Simulation summary

Formula  Space group  System  Method  Remark  Result
Sr2GeAsSb(0 1 0) surface  #2  14.0 Å thick film  HSE06 hybrid DFT  doubtful: it includes the strain energy of another functional's geometry  surface energy σ 0.24 J m⁻²
Sn3Ge2S2Se8  P-3m1  Cl substituting for S, 1 in 6  r2SCAN+D3(BJ)  doubtful: it includes the strain energy of another functional's geometry  substitutional energy -0.06 eV
Ga3In4As2Sb5  #1  neutral antimony antisite on the gallium site (next to 3 As and 3 Sb), 28-atom host supercell, chemical potentials taken from the elemental phases  r2SCAN meta-GGA  -  E_f 0.02 eV
Ga2Rh3V  #123  -  vdW-DF3-opt2  -  electronic density of states near the Fermi level (within about 0.2 eV) 0.509 states/eV per atom